{"formula": "ScHf₂Co₃", "sg": "P3̄m1", "xc": "r2SCAN meta-GGA", "3d-projected electron count per Sc site in the occupied bands": 1.9, "centre of gravity of the occupied Sc 3d states with respect to the Fermi energy [eV]": -2.11, "5d-projected electron count per Hf site in the occupied bands": 3.2, "centre of gravity of the occupied Hf 5d states with respect to the Fermi energy [eV]": -2.45, "3d-projected electron count per Co site in the occupied bands": 7.8, "centre of gravity of the occupied Co 3d states with respect to the Fermi energy [eV]": -2.21}
{"formula": "Pt5TlAs", "sg": "P4/mmm", "xc": "r2SCAN meta-GGA", "imaginary part of the interband dielectric function at 3 eV": 14, "imaginary part of the interband dielectric function at 5 eV": 7.2}
{"formula": "Sr₂CdSbP", "sg": "Cmc2₁", "xc": "r2SCAN+rVV10", "m*h,a [mₑ]": 0.20, "hole effective mass along c [mₑ]": 1.5, "mh* (∥ b) [mₑ]": 1.8}
{"formula": "Na₂Co₂TeO₆", "sg": "C2/m", "xc": "r2SCAN+U", "mean combined spin moment of each Co atom and the polarization it induces [μB]": 3}